Computed values

When the (010) facet of orthorhombic nickel monogermanide (slab thickness = 3.5 Å) is calculated with PBE, the vacuum work function is 4.8 eV.
When the (001) surface of HfTa2Ge6 in C222 (13.7 Å film) is calculated with r2SCAN, the mean nearest-neighbour distance is 2.667 Å, the slab thickness between the outermost nuclei is 11.71 Å and the smallest interatomic separation is 2.585 Å.
When the (110) surface of vacancy-ordered double perovskite Cs2PtBr6 in Fm-3m (3.9 Å film) is calculated with r2SCAN, the E_vac − E_VBM is 6.5 eV.
We ran LDA on TiZrN₂Cl₂ in P2/m and found that its calculated Eg is 0.9 eV.
When the (001) facet of LuNaO₂ in I4₁/amd (slab thickness = 5.0 Å) is calculated with PW91, the calculated Eg is 2.7 eV.
We ran r2SCAN on NiPtCu₂Fe₄ in Amm2 and found that its average distance from Cu to its 12 nearest neighbors is 2.590 Å.
When AlAgSeTe in C2 is calculated with HSE06, the calculated Eg is 2.0 eV.
When a fluorine-for-oxygen substitution (F_O) (site 1 of 3) in Ta₂SrBaO₆ in P4/mmm (substitution level 1/24) is calculated with SevenNet-0 (machine-learned potential), the substitution energy is 1.6 eV.